Computed values

crystal; space group; case; functional; remark; E_saddle,max − E_sub [eV]
Ta; Im-3m; Zn migration by the interstitial mechanism; RPBE on r²SCAN geometries; the same calculation in r2SCAN missed its lab check; 3.66